When a neutral sulfur-site vacancy (V_S) in PbHgSTe (No. 160) (32 atoms/cell) is calculated with DFT (r2SCAN), the average outward relaxation of the first-neighbor shell around the defect is -0.250 Å and the greatest distance moved by any host atom is 1.091 Å.
When neutral antisite lead on the sulfur sublattice (Pb_S) in TaPbS2 (No. 194) (32 atoms/cell) is calculated with DFT (PBEsol), the average outward relaxation of the first-neighbor shell around the defect is 0.064 Å and the greatest distance moved by any host atom is 1.209 Å.
We ran DFT (PBE) on a neutral Zr vacancy in cubic BaZrO3 (Pm-3m) (40-atom cell) and found that its average outward relaxation of the first-neighbor shell around the defect is 0.111 Å and its greatest distance moved by any host atom is 0.131 Å.
We ran DFT (PBEsol) on a neutral zirconium-site vacancy (V_Zr) (site 3 of 3) in Zr4CN3 (No. 123) (32-atom supercell at +2.4% (001) epitaxial strain) and found that its average outward relaxation of the first-neighbor shell around the defect is 0.093 Å and its greatest distance moved by any host atom is 0.113 Å.
When a neutral iridium-site vacancy (V_Ir) in IrPtSi2 (No. 26) (32 atoms/cell) is calculated with DFT (PBEsol), the average outward relaxation of the first-neighbor shell around the defect is -0.053 Å and the greatest distance moved by any host atom is 0.133 Å.
When a neutral phosphorus-site vacancy (V_P) (site 4 of 5) in Ta2Nb4AsP5 (No. 8) (36 atoms/cell) is calculated with DFT (PBE), the average outward relaxation of the first-neighbor shell around the defect is 0.008 Å and the greatest distance moved by any host atom is 0.063 Å.
When neutral antisite aluminum on the phosphorus sublattice (Al_P) in Al2NP (No. 8) ((10-10) biaxial strain ε = -2.25% (indexed on the ordered crystal's axes), 32 atoms per cell) is calculated with DFT (PBE), the average outward relaxation of the first-neighbor shell around the defect is -0.122 Å and the greatest distance moved by any host atom is 0.765 Å.
When a neutral silicon-site vacancy (V_Si) (site 8 of 10) in SnGeSi10 (No. 8) (36 atoms/cell) is calculated with DFT (PBEsol), the average outward relaxation of the first-neighbor shell around the defect is -0.166 Å and the greatest distance moved by any host atom is 0.374 Å.
We ran DFT (PBEsol) on a neutral P vacancy (site 3 of 7) in Ga4Al4P7As (P3m1) (48-atom cell) and found that its average outward relaxation of the first-neighbor shell around the defect is -0.224 Å and its greatest distance moved by any host atom is 0.359 Å.
We ran PBE+D3(BJ) on a neutral tungsten-site vacancy (V_W) in WMoP2Cl2 (No. 156) (24 atoms/cell) and found that its average outward relaxation of the first-neighbor shell around the defect is -0.110 Å and its greatest distance moved by any host atom is 0.210 Å.
We ran DFT (PBE) on a neutral Nb vacancy in NbW2Mo2 (I4mm) (25-atom cell) and found that its average outward relaxation of the first-neighbor shell around the defect is -0.018 Å and its greatest distance moved by any host atom is 0.021 Å.
We ran DFT (PBE) on a neutral oxygen-site vacancy (V_O) in seifertite (silicon dioxide) (24 atoms/cell) and found that its average outward relaxation of the first-neighbor shell around the defect is -0.042 Å and its greatest distance moved by any host atom is 0.084 Å.